{"formula": "(010) Pt3 Ti2 surface", "sg": "Cmcm, #63", "case": "9.5 Å thick film", "xc": "r2SCAN", "surface energy σ [J/m2]": 1.66}
{"formula": "LaPtRhGe2", "case": "(100) film, about 8 Å thick (on the ordered crystal's own axes), with Ru for the outermost Pt", "xc": "PBEsol", "E_vac − E_F [eV]": 3.92}
{"formula": "F6 Hg2 O1 Zn2", "sg": "Fd-3m, #227", "case": "neutral Zn vacancy defect (Vac_Zn), 44-atom simulation cell", "xc": "PBEsol", "remark": "doubtful: the moment doesn't fit the electron count, so bands are partly filled on this k-mesh", "theoretical largest energy gap near the Fermi level [eV]": 0.886, "theoretical energy gap between occupied and unoccupied states [eV]": 0.000}
{"formula": "Mg2 Pt9 Ru1", "sg": "P4/mmm, #123", "case": "neutral Pt vacancy defect (Vac_Pt) (site 3 of 4), 24-atom simulation cell", "xc": "HSE06", "mean density of states in a window of roughly ±0.4 eV centred on E_F [states/eV per atom]": 0.583}